Calculated properties

Task: estimate the PET-OMAD-S+D3(BJ) (machine-learned potential) result for In3Al2As2Bi3 in Imm2 (remark: without LO-TO splitting).
Answer: highest optical phonon frequency at Γ 314 cm^-1

Task: estimate the AFQMC result for SnBe2SiP4 in I-4.
Answer: cohesive energy 4.037 eV per atom

Task: estimate the PET-MAD-S 1.6 (machine-learned potential) result for GaZn2LiO4 in I-42m.
Answer: cell volume per atom 11.3 A^3/atom

Task: estimate the rev-vdW-DF2 result for HfAg2 in P4/nmm.
Answer: cell volume per atom 18.8 A^3/atom

Q: What does HSE06 give for ZnAg2SiS3Se in Cm (at the lattice parameters of Ag2CdSiS3Se)?
A: The theoretical min. direct gap is 1.804 eV.

Q: What does PET-OMAD-S (machine-learned potential) give for Ru2NbTa in P4/mmm?
A: The lowest zone-center optical phonon frequency (negative if imaginary) is 111.7 cm^-1.

Q: What does PBEsol give for Ir5Al4Ge in P4/mmm (-2% uniaxial strain along [110]) (remark: doubtful: the k-mesh, or the interpolation on it, may be too coarse)?
A: The E(ε) − E(0) is 2.384 meV atom⁻¹.

Task: estimate the HSE06 result for Ni5TiSb in P4/mmm.
Answer: lowest zone-center optical phonon frequency (negative if imaginary) 123.8 cm^-1

Task: estimate the PBEsol result for Al3InP3As in R3m.
Answer: theoretical band gap 1.13 eV

Task: estimate the r2SCAN result for Au4Rh4Pt in I4/mmm.
Answer: mass density 16.41 g/cm^3, average nearest-neighbour interatomic distance 2.755 angstrom, cell parameter a 8.450 angstrom, c 3.952 angstrom, average distance between Pt and its 12 nearest neighbours 2.767 angstrom and average distance between Rh and its 12 nearest neighbours 2.801 angstrom

Task: estimate the LDA result for Mg6SSe2Te3 in Pm (-1.2% biaxial strain parallel to (100)).
Answer: cell volume per atom 28.2 A^3/atom

Q: What does mBJ give for Ca2NaSbO in P4/mmm?
A: The orientationally averaged effective hole mass (harmonic average) is 0.245 mₑ.

Task: estimate the PET-OMat-S (machine-learned potential) result for BaMg2Ge2 in I4/mmm.
Answer: formation energy -0.48 eV per atom

Q: What does r2SCAN give for AlIn4Sb5 in Imm2?
A: The cell parameter a is 4.589 angstrom, the b is 22.90 angstrom, the c is 6.461 angstrom, the mass density is 5.356 g/cm^3, the average nearest-neighbour interatomic distance is 2.771 angstrom and the average distance between Sb and its 4 nearest neighbours is 2.805 angstrom.

Q: What does mBEEF give for Ni3Ru3MoTi in P4mm?
A: The near-Fermi-level density of states (DOS, window half-width ≈ 0.2 eV) is 0.675 states/eV per atom.

Q: What does r2SCAN give for Cu4Sc3Si2 in P-62m?
A: The mass density is 5.334 g/cm^3, the average nearest-neighbour interatomic distance is 2.523 angstrom, the cell parameter a is 6.385 angstrom, the c is 3.925 angstrom and the mean first-shell distance at the Cu site is 2.731 angstrom.